Computed values

Pb₂BiTaS₆ (space group #12)
functional: DFT-PBE
effective mass of electrons: 0.29 m₀

Ni₃Zn₃Ge₂ (space group #25), [001]–[010] shear strain: +1.12%
functional: r2SCAN+rVV10
DOS within ~0.2 eV of E_F: 0.369 states/eV per atom
strain energy per atom: 0.244 meV/atom
shear component of the stress tensor: 0.558 GPa

PbBi (space group C2/m)
functional: DFT-PBE
mean atomic volume: 35 Å^3/atom

molybdenum(IV) selenide, two-dimensional (2D) nanosheet, in-plane uniaxial ε = +1%, ⊥ shortest lattice translation
functional: Stillinger-Weber (force field)
lowest zone-centre optic mode frequency (negative when imaginary): 166.5 1/cm